Simulation summary

When Cs₂Mg(SeO₄)₂·6H₂O (space group P2₁/c, monoclinic) is calculated with r2SCAN meta-GGA, the shear modulus is 8 GPa and the Young's modulus is 23 GPa. When Sr₂As₂O₇ (strontium diarsenate) (space group C2/m, monoclinic) is calculated with r2SCAN meta-GGA, the shear modulus is 27 GPa and the Young's modulus is 73 GPa. When Ga1 Na1 O4 Si1 (space group Pna2₁, orthorhombic) is calculated with r2SCAN meta-GGA, the shear modulus is 30 GPa and the Young's modulus is 74 GPa. We ran r2SCAN meta-GGA on MgTi (space group P4/nmm) and found that its shear modulus is 31 GPa and its Young's modulus is 80 GPa. When Ca2 O4 V1 (space group I4/mmm, tetragonal) is calculated with r2SCAN+U, the shear modulus is 81 GPa and the Young's modulus is 207 GPa. When Fe1 Pb31 Se32 (space group Fmm2, orthorhombic) is calculated with r2SCAN+rVV10, the shear modulus is 28 GPa and the Young's modulus is 72 GPa. When Ca3 Eu1 O4 (space group P4/mmm, tetragonal) is calculated with r2SCAN meta-GGA, the shear modulus is 77 GPa and the Young's modulus is 188 GPa. When Co1 Ni1 Zr2 (space group Amm2, orthorhombic) is calculated with r2SCAN meta-GGA, the shear modulus is 31 GPa and the Young's modulus is 87 GPa. When B2 Er1 In1 O6 (space group R-3, rhombohedral) is calculated with r2SCAN meta-GGA, the shear modulus is 71 GPa and the Young's modulus is 186 GPa. We ran r2SCAN meta-GGA on B4 Ho1 Nb1 (space group P6/mmm, hexagonal) and found that its shear modulus is 226 GPa and its Young's modulus is 512 GPa. When Ba1 La2 O5 Pd1 (space group P4/mbm, tetragonal) is calculated with r2SCAN meta-GGA, the shear modulus is 52 GPa and the Young's modulus is 137 GPa. When Sc3HfSi8 (space group Pmm2) is calculated with r2SCAN meta-GGA, the shear modulus is 82 GPa and the Young's modulus is 194 GPa. When GdV2O4 (space group Fddd) is calculated with r2SCAN+U+rVV10, the shear modulus is 74 GPa and the Young's modulus is 196 GPa. When FeB-type hafnium monosilicide (space group Pnma, orthorhombic) is calculated with r2SCAN+rVV10, the shear modulus is 106 GPa and the Young's modulus is 261 GPa. We ran r2SCAN meta-GGA on Mn2 Ni9 W1 (space group P4/mmm, tetragonal) and found that its shear modulus is 106 GPa and its Young's modulus is 272 GPa. When O16 Pd1 Zn15 (space group P1, triclinic) is calculated with r2SCAN meta-GGA, the shear modulus is 37 GPa and the Young's modulus is 102 GPa. We ran r2SCAN+rVV10 on Ag2CuGeSe4 (space group I-42m) and found that its shear modulus is 15 GPa and its Young's modulus is 42 GPa. When Ag1 Pd2 Zr2 (space group I4/mmm, tetragonal) is calculated with r2SCAN meta-GGA, the shear modulus is 49 GPa and the Young's modulus is 132 GPa. We ran r2SCAN+rVV10 on Ge3 Sb1 Te5 Tl1 (space group R3m, rhombohedral) and found that its shear modulus is 25 GPa and its Young's modulus is 61 GPa. When N4 Y1 Zr5 (space group C2/m, monoclinic) is calculated with r2SCAN meta-GGA, the shear modulus is 105 GPa and the Young's modulus is 263 GPa. We ran r2SCAN meta-GGA on Ag5 Cd5 Mg2 (space group C2/m, monoclinic) and found that its shear modulus is 18 GPa and its Young's modulus is 49 GPa. When Hf2 Na6 O7 (space group P-1, triclinic) is calculated with r2SCAN+rVV10, the shear modulus is 56 GPa and the Young's modulus is 139 GPa. We ran r2SCAN+rVV10 on In3 Ni1 (space group P4₂/mnm, tetragonal) and found that its shear modulus is 24 GPa and its Young's modulus is 66 GPa. We ran r2SCAN+rVV10 on Mg3 Mo1 O6 (space group R3, rhombohedral) and found that its shear modulus is 82 GPa and its Young's modulus is 209 GPa.